DFT results

r2SCAN ΔSCF on r2SCAN+rVV10 geometries run on bare m-HfO2(-111) surface, N atom (in C4H10N; bonded to H and C, and to Hf of the surface) of reacted SiH2(NHtBu)2 (split into C4H12NSi (on Hf and O) and C4H10N (on Hf)), coverage 0.76 per nm² (remark: its lab check passed, but had no case like this; other products may be lower) finished: nitrogen 1s ionisation energy referred to the adsorbate-free surface's vacuum level after calibration against a single measured line = 402.14 eV
a collision-limit estimate on r2SCAN-D4//PBE0-D3(BJ) run on gas-phase reaction AsCl2(SH) → AsCl2 + SH (remark: not checked against measurements) finished: upper limit of log10 k∞ (k∞ in s⁻¹) at 200 °C = -9.2, upper limit of log10 k∞ (k∞ in s⁻¹) at 300 °C = -4.6, upper limit of log10 k∞ (k∞ in s⁻¹) at 400 °C = -1.4
r²SCAN run on C [Fd-3m], in tension along [221], other stresses relaxed finished: length of the most stretched C–C bond at 12.5% tensile strain = 1.764 angstrom, length of the most stretched C–C bond at 13.8% tensile strain = 1.803 angstrom, length of the most stretched C–C bond at 14.4% tensile strain = 1.821 angstrom, length of the most stretched C–C bond at 15% tensile strain = 1.850 angstrom
ωB97X-D3(BJ) run on gaseous SiCl3Br⁺, doublet, cation of: bromotrichlorosilane finished: maximum Hirshfeld atomic spin population for Cl = 0.30, Hirshfeld spin population on the Br atom = 0.69
PBE0-D3(BJ)/SMD//B3LYP-D4 run on Si-Si bond cleavage in Si(SiH3)(OH)F-SiH3 (a cluster model of silicon) by HF2⁻ in aqueous solution, 3 further explicit waters, etchant at 1 mol/L, associative path (remark: this method missed its lab check; the change with temperature is unreliable) finished: per-bond log10 TST rate (rate in s⁻¹) for 1 M etchant at T = 80 °C = 3.1
PBEsol on r2SCAN geometries run on excess Cu atom dissolved in methylated organosilicate (SiCOH), one –CH3 per Si, charge 0, mean over cells' lowest sites (remark: not checked against measurements; the glass is a bond-switching model) finished: dissolution energy relative to bulk Cu = 3.51 eV, solution energy relative to a free copper atom = -0.57 eV
r2SCAN+rVV10 on r2SCAN geometries run on interstitial Ga atom in organosilicate glass (SiCOH) with 25% CH2 bridges, mean over cells' lowest sites (remark: not checked against measurements; the glass is a bond-switching model; inside a band) finished: (3+/+) charge transition level above the VBM = -0.31 eV
ωB97M-V//r2SCAN+rVV10 run on clean (0001) facet of α-Al2O3, reaction Al* + Ga(CH3)3(g) → [1 Ga in Al's place]* + Al(CH3)3(g) at a top Al atom (originally bonded to 3 O), 1.37 nm² cell (remark: not checked against measurements) finished: reaction energy of the conversion = 2.31 eV